Computed values

Calculations on the Sr_Hf defect in o-hafnium dioxide in Pca21 (charge -1, spin 1/2, about C1 symmetry, nucleus: Hf with 7 O at 2.04 to 2.25 Å, 3.11 Å from the atom with the most spin) with DD-PBE0 on HSE06 geometries (remark: this charge is never the stable one; the electron may be partly the host's own; the isotropic part lacks core polarization) yield a ¹⁷⁷Hf Fermi contact hyperfine interaction of -5.96 MHz and an axial part (A∥ − A_iso)/2 of the ¹⁷⁷Hf hyperfine tensor of -0.26 MHz.